We ran r²SCAN on Ba2Ag4ZnIn3 in No. 115 and found that its unscreened plasma energy of free electrons is 4.21 eV, its least unscreened plasma energy over polarisations is 3.77 eV, its lowest plasmon is 8.97 eV, its plasmonic quality −ε1/ε2 at 633 nm is 0.76, its sunlight absorbed by an opaque piece is 32 % and its daylight through a 10 nm film is 33 %.